Calculated properties

Mn5CP2 [Pmna] by r2SCAN+rVV10 -> net moment 0.13 μB/atom
Ca3Zn2S5 [Pnma] by DFT-r2SCAN -> net moment 0.00 μB/atom
InI [Cmcm, #63] by DFT-r2SCAN -> density 5.31 g/cm³; vs observed: density = 5310 kg/m³
Y2AgIn2 [Cm] by DFT-r2SCAN -> largest atomic moment 0.10 μB, magnetisation 0.03 T, size of the spin polarisation at Fermi level 23 %, lead of parallel spins over the best other order 5 meV per magnetic atom
HfTe [R-3m, #166] by the learned potential PET-MAD, at its own relaxed structure and not DFT's -> volume in a learned potential, at its own relaxed structure 28.75 Å³ per atom, formation energy in a learned potential, at its own relaxed structures -0.487 eV per atom, energy above rivals in a learned potential, at its own relaxed structures 366 meV per atom
MnAl3(111) [I4/mmm, #139] by DFT-r2SCAN -> surface energy 1.12 J/m2
LaSnTaO6 [P2_1/c, #14] by DFT-r2SCAN -> density 7.43 g/cm³, energy above competing phases 7 meV/atom, cohesive energy 6.54 eV/atom
BiIrSbO7 [P-1, #2] by r2SCAN+rVV10 -> largest atomic moment 0.95 μB, magnetisation 0.00 T, lead of parallel spins over the best other order -85.7 meV per magnetic atom
ScGaTe2Se [Pnma] by r2SCAN+rVV10 -> energy of formation -1.01 eV/atom
YMgScZrO6 [R3] by DFT-r2SCAN -> bulk modulus 152 GPa
CrFe3B3 [Pnma, #62], double counting: fixed, bands: pbesol, kelvin: 600 by PBEsol+DMFT at 600 K with a fixed double counting, paramagnetic -> paramagnet's gap by DMFT 0.0 eV, mass enhancement by DMFT 2.89, electronic heat capacity coefficient γ by DMFT, per formula unit 97.3 mJ/(mol K²), lasting local moment by DMFT 1.38 μB, instantaneous local moment by DMFT 2.12 μB
Mg2TaO4 [P1] by DFT-r2SCAN -> net moment 0.00 μB/atom